otherwise H-terminated Si(111), reaction SiH4(g) → SiH3* + H* (dissociative adsorption) at two neighbouring top atoms (bare Si and bare Si), 1.15 nm² cell by r²SCAN+rVV10 (remark: this method missed its lab check on barriers) -> energy barrier measured from the adsorbed state 0.17 eV, relative energy of the transition state (zero = separated reactants) -0.03 eV, reverse activation barrier E$_{a}$(rev) 2.47 eV, E$_{a}$,overall (largest energy increase from any state to a later one) 0.17 eV
hydroxylated α-quartz SiO$_{2}$(0001) with 9.7 geminal silanols per nm², etch step (*O)2Si(OH)2 + HF(g) + NH3(g) → (*O)SiF(OH)2 + *OH + NH3(g) (HF breaking the Si-O back bond, with NH3 as the proton's relay), 1.44 nm² cell by r²SCAN+rVV10 (remark: this method missed its lab check on barriers; a lower path may exist) -> energy barrier from the adsorbed state 1.26 eV, apparent activation barrier relative to the separated reactants 0.01 eV, activation energy of the reverse reaction, measured from an intermediate 0.71 eV